First-principles data

Formula	Space group	Functional	Remark	Result
Ag3NiAl4	P4/mmm	MACE-MPA-0 (machine-learned potential)	-	mean atomic volume 15.4 Å^3/atom
La3BiO6	R-3	vdW-DF-cx	doubtful: it includes the strain energy of another functional's geometry	heat of formation -3.01 eV/atom